Computed values

Si₂N₂O in the amorphous state, reaction Si-O + HBr → Si-Br + H-O of one molecule with one Si-O bond, lowest-lying among such bonds considered | r2SCAN on r2SCAN+rVV10 geometries (remark: the same calculation in r2SCAN+rVV10 missed its lab check on reaction energies; a learned potential made the glass; the attacked bond doesn't fully break) | net reaction energy E_rxn (reference: molecule in vacuum and empty glass matrix, negative values favorable): 0.27 eV
reaction Si(CH3)(N(CH3)2)* → N(CH3)2* + SiCH3* on Mo(110) | optB88-vdW//rev-vdW-DF2 (remark: not checked against measurements) | reaction energy for separately adsorbed reactants and products: -0.52 eV
the reaction cyclo[C(CH2CH3)CH2CH2CH2CH2CH]* → cyclo[C(CH2CH3)CH2CH2CH2CHCH]* + H* on Ru(10-15) | rev-vdW-DF2 (remark: not checked against measurements) | reaction energy for separately adsorbed reactants and products: -0.66 eV
the reaction SiN(C(CH3)(NCH(CH3)2))(CH(CH3)2)* → iPr-amd* + Si* on Ni/Si-terminated NiSi(111), iPr-amd: N,N'-diisopropylacetamidinate | RPBE//rev-vdW-DF2 (remark: not checked against measurements) | reaction energy for separately adsorbed reactants and products: 0.10 eV
CH₄* -> CH₃* + H* on IrSi(011) with Si termination, in the b < a < c setting | r2SCAN+rVV10//rev-vdW-DF2 (remark: not checked against measurements) | reaction energy for separately adsorbed reactants and products: -0.71 eV
clean Cu(111), reaction AlEt3 → C6H14Al* + H* (by C-H scission; AlEt3 = triethylaluminium), surface cell area 0.88 nm² | rev-vdW-DF2//r2SCAN+rVV10 (remark: not checked against measurements) | ΔE_rxn (separated reactants → adsorbed products, surface annealed): -0.59 eV
HCl* + * → Cl* + H* on Ir(111), with * a surface site | RPBE//rev-vdW-DF2 (remark: not checked against measurements) | reaction energy for separately adsorbed reactants and products: -0.96 eV
SiHBr₃_ad → SiBr₃_ad + H_ad on TiSi₂(021) (C49 phase, Si termination, axes b > c > a) | r2SCAN+rVV10//rev-vdW-DF2 (remark: not checked against measurements) | reaction energy for separately adsorbed reactants and products: -1.07 eV
splitting of Mo(PF₃)₃* into Mo(PF₃)₂* and PF₃* on the Mo₃Si(110) surface with silicon as the outermost layer | RPBE//rev-vdW-DF2 (remark: this method puts whole depositions too far uphill) | reaction energy for separately adsorbed reactants and products: -0.10 eV
amorphous Si₄₀O₄₀N₁₈C₁₀H₁₄ cell representing SiOCN with 11 at.% H, reaction Si-O + HF → Si-F + H-O of one molecule with one Si-O bond, local environment of one typical 1.66 Å bond: 2 O, 1 N and 1 C around the attacked Si, 2 Si around the departing O, with a 120° bond angle at the latter | PBE0-D3(BJ) on r2SCAN+rVV10 geometries (remark: the same calculation in r2SCAN+rVV10 missed its lab check on reaction energies; the glass is a bond-switching model; the attacked bond doesn't fully break) | net reaction energy E_rxn (reference: molecule in vacuum and empty glass matrix, negative values favorable): 0.49 eV
*CH₃ → *CH₂ + *H on RuAl(100) (Al-terminated) | RPBE//rev-vdW-DF2 (remark: not checked against measurements) | reaction energy for separately adsorbed reactants and products: 0.83 eV
reaction WH(Cp)* → W(Cp)* + H* on W(110) | optB88-vdW//rev-vdW-DF2 (remark: this method puts whole depositions too far uphill) | reaction energy for separately adsorbed reactants and products: 0.21 eV
organosilicate glass (SiCOH) with CH3/Si = 1/3 (Si₃₀C₁₀O₅₅H₃₀ model), reaction Si-O + H2O → Si-OH + H-O of one molecule with one Si-O bond, attack on Si bonded to 3 O and 1 C, cleaving one 1.64 Å bond to O that bridges 2 Si at 124°, site chosen for low TS energy | r2SCAN+rVV10 (remark: this method missed its lab check on reaction energies; the glass is a bond-switching model) | net reaction energy E_rxn (reference: molecule in vacuum and empty glass matrix, negative values favorable): -0.35 eV
Si(111) covered by 1 ML H (one per top Si atom), etch step (*Si)GeBr3 → *SiBr + GeBr2(g) (GeBr2 leaving), 1.15 nm² supercell | rev-vdW-DF2//r2SCAN+rVV10 (remark: r2SCAN+rVV10 missed its lab check on desorption) | overall reaction energy to the desorbed products: 0.51 eV | desorption energy of the gaseous reaction product: 0.34 eV
scission of chemisorbed Co(NO) into adsorbed Co and adsorbed NO on Si-terminated CoSi₂(111) | r2SCAN+rVV10//rev-vdW-DF2 (remark: this method puts whole depositions too far uphill) | reaction energy for separately adsorbed reactants and products: 0.88 eV
surface step CHC* + O* → C2* + OH* on the (111) face of platinum | RPBE//rev-vdW-DF2 (remark: not checked against measurements) | reaction energy for separately adsorbed reactants and products: 0.82 eV
elementary step CH₃N(C)CH₃* + * → CH₃N(C)CH₂* + H* on Rh(111) | rev-vdW-DF2 (remark: not checked against measurements) | reaction energy for separately adsorbed reactants and products: 0.36 eV
unpassivated clean InN(112̄0) surface, reaction Mg (adatom) + In (top layer) → Mg (top layer) + In (adatom) (an adatom's exchange into the top layer), 1.40 nm² supercell | rev-vdW-DF2//r2SCAN+rVV10 (remark: not checked against measurements) | energy of the products relative to the reactants: -1.19 eV
amorphous Si₃N₄ surface with 4.3 NH₂ nm⁻² and 4.3 NH nm⁻², reaction Ru(chd)(CO)3 → Ru(chd)(CO)2* + CO (Ru(chd)(CO)3 = tricarbonyl(1,3-cyclohexadiene)ruthenium) at a full inhibitor layer of acetic acid (bound by AcOH + NH2* → C2H3O2* + NH3; 4.3 per nm²), less one molecule per cell,, surface cell area 1.16 nm² | r2SCAN+rVV10 (remark: not checked against measurements; its edge-sharing tetrahedra may be unusually reactive; one patch of a glass that a learned potential made; the slab has a lower form) | reaction energy to the adsorbed products, relative to the separated reactants: 0.42 eV | overall energy change of reaction from isolated reactants to isolated products: 0.74 eV
*Si₃H₈ → *SiH₃SiH₂SiH₂ + *H on NiSi₂(111) (Si-terminated) | RPBE//rev-vdW-DF2 (remark: not checked against measurements) | reaction energy for separately adsorbed reactants and products: -0.65 eV
AlCl₂I(a) → AlClI(a) + Cl(a) on RhAl(110)-Al/Rh | rev-vdW-DF2 (remark: this method puts whole depositions too far uphill; a pose with a barely broken bond is lower) | reaction energy for separately adsorbed reactants and products: 0.03 eV
SiH₄(ad) → SiH₃(ad) + H(ad) on Co/Si-terminated CoSi(100) precovered with 20.5 × 10¹⁴ Co atoms/cm², supercell area of 1.17 nm² | r2SCAN+rVV10//rev-vdW-DF2 (remark: not checked against measurements; the energy of spin polarization is rev-vdW-DF2's; it may split as it lands; an adsorbed state may be short-lived; the slab's lower magnetic state isn't used) | reaction energy for separately adsorbed reactants and products: -1.27 eV
reaction Mo(CH3C(CH2)(CH3)N)* → Mo* + CH3C(CH2)(CH3)N* on Si-terminated hexagonal MoSi2(10-11) | r2SCAN+rVV10//rev-vdW-DF2 (remark: this method puts whole depositions too far uphill) | reaction energy for separately adsorbed reactants and products: 1.03 eV
the reaction CNH* → NH* + C* on Si-terminated tetragonal WSi2(112) | optB88-vdW//rev-vdW-DF2 (remark: not checked against measurements; the surface itself rearranges) | reaction energy for separately adsorbed reactants and products: -0.43 eV
fluorinated silicate glass (SiOF) containing 7 at.% F (Si₃₆F₈O₆₈ cell), reaction Si-O + H2O → Si-OH + H-O of one molecule with one Si-O bond, lowest-lying among such bonds considered | rev-vdW-DF2 on r2SCAN+rVV10 geometries (remark: the same calculation in r2SCAN+rVV10 missed its lab check on reaction energies; the glass is a bond-switching model) | net reaction energy E_rxn (reference: molecule in vacuum and empty glass matrix, negative values favorable): -0.42 eV
amorphous SiO2 with 4.1 OH per nm², reaction [C7H17NO2Si]H* + HfCl4 → [C7H17NO2Si]HfCl3* + HCl at a full inhibitor layer of (3-aminopropyl)triethoxysilane (bound by APTES + H* → SiC7H18NO2* + C2H6O; 1.4 per nm²), 1.45 nm² cell | ωB97M-V//r2SCAN+rVV10 (remark: not checked against measurements; one patch of a glass that a learned potential made; the slab has a lower form) | overall energy change of reaction from isolated reactants to isolated products: 0.72 eV
Al(Me-amd)Cl* → AlCl* + Me-amd* on the Al/Sc-terminated Al₃Sc(111) surface, Me-amd: N,N'-dimethylacetamidinate | rev-vdW-DF2 (remark: this method puts whole depositions too far uphill) | reaction energy for separately adsorbed reactants and products: 0.18 eV
reaction Ti(CH3CH(CH3)O)4(NH2)* + H* → Ti(CH3CH(CH3)O)3(NH2)* + CH3CH(CH3)OH* on N/Ti-terminated TiN(100) | RPBE//rev-vdW-DF2 (remark: this method puts whole depositions too far uphill) | reaction energy for separately adsorbed reactants and products: 0.07 eV
dissociation of an adsorbed C6 chain into CCCC* and C2* on the Al/Ir-terminated IrAl(110) surface, chain-C6: a chain of bare carbon atoms | r2SCAN+rVV10//rev-vdW-DF2 (remark: not checked against measurements) | reaction energy for separately adsorbed reactants and products: -0.60 eV
scission of chemisorbed CH₃CNCH₃ into adsorbed CH₃NCCH₂ and adsorbed H on CsCl-type RuSi(110) with Ru/Si termination | rev-vdW-DF2 (remark: not checked against measurements) | reaction energy for separately adsorbed reactants and products: 0.50 eV
reaction Cu(CF3C(O)CC(CF3)O)(hfac)* → Cu(hfac)* + CF3C(O)CC(CF3)O* on Al-terminated θ-CuAl2(001), hfac: hexafluoroacetylacetonate | optB88-vdW//rev-vdW-DF2 (remark: this method puts whole depositions too far uphill) | reaction energy for separately adsorbed reactants and products: -0.99 eV
amorphous HfO₂ with 6.7×10¹⁴ OH/cm², reaction O-H* + PH2(tBu) → O-PH(tBu)* + H2 (PH2(tBu) = (tert-butyl)phosphine), surface cell area 1.19 nm² | optB88-vdW//r2SCAN+rVV10 (remark: not checked against measurements; one patch of a glass that a learned potential made; other bonds change too; the gaseous product is hardly bound there) | reaction energy to the adsorbed products, relative to the separated reactants: 0.52 eV